Simulation summary

hydroxylated (101) face of α-cristobalite SiO2 with 4.9 OH nm⁻² present as single silanols, those unreacted O-H bonds that were held in place (2 per cell) around the step B-O-H* + HfCl4 → B-O-HfCl3* + HCl (earlier: BCl3 binds at O-H and loses Cl as HCl, then H2O replaces the grafted group's Cl with OH, releasing HCl (twice)), cell area 1.6 nm² by finite-field PBEsol (remark: not checked against measurements; each bond is taken as a local mode) -> pre-reaction IR intensity summed over their stretching modes, with the field perpendicular to the surface 28 km/mol
hydroxylated bixbyite-phase In2O3(111) with 3.4 × 10¹⁴ bridging OH per cm², those unreacted O-H bonds that were held in place (2 per cell) around the step O-H* + HfCl4 → O-HfCl3* + HCl, cell area 1.8 nm² by finite-field PBEsol (remark: not checked against measurements; each bond is taken as a local mode) -> pre-reaction IR intensity summed over their stretching modes, with the field perpendicular to the surface 27 km/mol
(0001)-oriented α-Al2O3 with a hydroxylated surface (15.3 bridging OH sites/nm²), those unreacted O-H bonds that were held in place (13 per cell) around the step O-H* + (O)2HfCl2* → (O)3HfCl* + HCl (earlier: HfCl4 binds at O-H and loses Cl as HCl, then the grafted group loses Cl as HCl to another O-H), cell area 1.4 nm² by finite-field PBEsol (remark: not checked against measurements; the product may have lower forms; each bond is taken as a local mode) -> total infrared stretching intensity after the reaction step, polarised perpendicular to the surface 94 km/mol
hydroxylated monoclinic HfO2(001) (bridging OH density 7.6 nm⁻²), those unreacted O-H bonds that were held in place (5 per cell) around the step O-H* + SiMe3(NMe2) → O-SiMe3* + HNMe2, cell area 1.1 nm² by finite-field PBEsol (remark: not checked against measurements; each bond is taken as a local mode) -> pre-reaction IR intensity summed over their stretching modes, with the field perpendicular to the surface 33 km/mol
Si(100)-(2×1) with the dangling bond of each dimer atom saturated by H, those unreacted Si-H bonds that were held in place (5 per cell) around the step Si-H* + Hf(NEt2)4 → Si-Hf(NEt2)3* + HNEt2, cell area 1.2 nm² by finite-field PBEsol (remark: not checked against measurements; the product may have lower forms; each bond is taken as a local mode) -> total infrared stretching intensity after the reaction step, polarised perpendicular to the surface 46 km/mol
Ge(100)-(2×1) with the dangling bond of each dimer atom saturated by H, those unreacted Ge-H bonds that were held in place (7 per cell) around the step Ge-H* + Hf(NEtMe)4 → Ge-NEtMe* + HfH(NEtMe)3, cell area 1.3 nm² by finite-field PBEsol (remark: not checked against measurements; each bond is taken as a local mode) -> pre-reaction IR intensity summed over their stretching modes, with the field perpendicular to the surface 176 km/mol
Si0.5Ge0.5(100)-(2×1) at 1 ML H coverage (one H on each dimer atom), those unreacted Si-H bonds that were held in place (3 per cell) around the step Si-H* + Hf(NEtMe)4 → Si-Hf(NEtMe)3* + HNEtMe, cell area 1.2 nm² by finite-field PBEsol (remark: not checked against measurements; one random arrangement of the alloy; each bond is taken as a local mode) -> pre-reaction IR intensity summed over their stretching modes, with the field perpendicular to the surface 39 km/mol
amorphous InGaZnO4 with 6.9 OH/nm², those unreacted O-H bonds that were held in place (3 per cell) around the step O-H* + O-SiH2(NHtBu)* → (O)2SiH2* + tBuNH2 (earlier: SiH2(NHtBu)2 binds at O-H and loses NHtBu as tBuNH2), cell area 1.2 nm² by finite-field PBEsol (remark: not checked against measurements; one small patch, and a learned potential made the glass; each bond is taken as a local mode) -> pre-reaction IR intensity summed over their stretching modes, with the field perpendicular to the surface 32 km/mol